Computed values

Within DFT (r2SCAN), the (100) facet of τ-boride Ni₂₁Sn₂B₆ (slab: large) is found to have a r2SCAN-calculated adsorption energy E_ads for H₂O of -0.82 eV, a r2SCAN-calculated adsorption energy E_ads for NH₃ of -1.27 eV and a r2SCAN adsorption energy difference (H₂O minus NH₃) of 0.45 eV. The (0001) facet of RuIr₂B₂ in P6₃/mmc, #194 (slab: large) was studied in DFT (r2SCAN), where its r2SCAN-calculated adsorption energy E_ads for H₂O equals -0.79 eV and its r2SCAN-calculated adsorption energy E_ads for NH₃ equals -1.44 eV. The (103) facet of Ni₆BP₂ in I4/mmm, #139 was studied in DFT (r2SCAN), where its r2SCAN-calculated adsorption energy E_ads for H₂O equals -0.46 eV, its r2SCAN-calculated adsorption energy E_ads for NH₃ equals -0.88 eV and its r2SCAN adsorption energy difference (H₂O minus NH₃) equals 0.43 eV. Within DFT (r2SCAN), the (100) surface of Co4Pt20BP3 in P4/mmm (slab: large) is found to have a r2SCAN-calculated adsorption energy E_ads for H₂O of -0.58 eV, a r2SCAN-calculated adsorption energy E_ads for NH₃ of -1.05 eV and a r2SCAN adsorption energy difference (H₂O minus NH₃) of 0.47 eV.